With r2SCAN+rVV10, we obtain for the tetragonal TaRuO4 (100) surface [I4_1md] (10.2 Å film) a density of states within about 0.2 eV of the Fermi energy of 0.199 states/eV per atom, a spin polarization ratio near the Fermi energy of -99.65 % and a highest spin moment of any atom of 1.089 Bohr magnetons.
Calculations on the monoclinic Ba3MoO6 (010) surface [C2/m] (9.1 Å film) with HISS (remark: doubtful: the cells may differ in a second way, such as a distortion that only some of them made, so their differences needn't come from the stated change) yield a computed E_g of 3.6 eV.